Computed values

At the LAK on r2SCAN geometries level, an In atom (bonded to 5 O; to 6 O without the defect; 3.61 Å from the defect) at an O vacancy holding two H (charge 0; as two H on metals; the missing O was bonded to 2 In and 2 Zn; nearest metals Zn at 1.8 Å, Zn at 2.0 Å, In at 2.2 Å, Ga at 3.4 Å and Ga at 3.5 Å) in InGaZnO4 quenched into the amorphous state at 270 K ps⁻¹ (remark: such values missed their lab check, which had only other elements; a learned potential made the glass; includes a lasting rearrangement of the glass) shows a ¹¹⁵In quadrupolar coupling constant C_Q of -298 MHz.

At the ωB97M-V//r2SCAN+rVV10 level, CO2 on Si(110) whose top Si atoms each carry one H (non-dissociative adsorption, θ = 0.80 nm⁻²) (remark: not checked against measurements) shows an adsorption energy, defined as E(adsorbate/surface) − E(surface) − E(free adsorbate) of -0.16 eV.